Q: What does r²SCAN give for amorphous AlSiYOx (Al:Si:Y = 72:23:5) (remark: a learned potential made the glass)?
A: The energy of formation is -3.101 eV atom⁻¹.

Q: What does r²SCAN give for amorphous SiYAlOx (Si:Y:Al = 43:34:23) (remark: a learned potential made the glass)?
A: The energy of formation is -3.275 eV atom⁻¹.

Task: estimate the r²SCAN result for amorphous Si-La-O-N (cation ratio Si:La = 51:49, N/(N+O) = 0.14) (remark: a learned potential made the glass).
Answer: energy of formation -3.061 eV atom⁻¹

Task: estimate the r²SCAN result for amorphous Al51Si44La5 oxynitride with 15% N (remark: a learned potential made the glass).
Answer: energy of formation -2.756 eV atom⁻¹

Q: What does r²SCAN give for amorphous LaAlSiOx (La:Al:Si = 44:39:17) (remark: a learned potential made the glass)?
A: The energy of formation is -3.379 eV atom⁻¹.

Q: What does r²SCAN give for amorphous Si62Mg38 oxide (remark: a learned potential made the glass)?
A: The energy of formation is -2.910 eV atom⁻¹.

Q: What does r²SCAN+D3 give for amorphous Ge–Sb–Te (22 at.% Ge, 15 at.% Sb and 63 at.% Te) (remark: a learned potential made the glass)?
A: The energy of formation is 0.025 eV atom⁻¹.

Q: What does r²SCAN give for amorphous silicon aluminum oxide (Al/(Si+Al) = 0.09) (remark: a learned potential made the glass)?
A: The energy of formation is -2.932 eV atom⁻¹.

Task: estimate the r²SCAN result for amorphous Al-Si-O-N (cation ratio Al:Si = 53:47, N/(N+O) = 0.23) (remark: a learned potential made the glass).
Answer: energy of formation -2.525 eV atom⁻¹

Q: What does r²SCAN+D3 give for amorphous Ga–Sb–Te–Se (11 at.% Ga, 11 at.% Sb, 21.1 at.% Te and 56.9 at.% Se) (remark: a learned potential made the glass)?
A: The energy of formation is -0.165 eV atom⁻¹.

Q: What does r²SCAN+D3 give for amorphous Ge–Sb–Se–S (12 at.% Ge, 11 at.% Sb, 51.6 at.% Se and 25.4 at.% S) (remark: a learned potential made the glass)?
A: The energy of formation is -0.097 eV atom⁻¹.

Q: What does r²SCAN give for amorphous Si45Mg44Ta6La5 oxide (remark: a learned potential made the glass)?
A: The energy of formation is -2.984 eV atom⁻¹.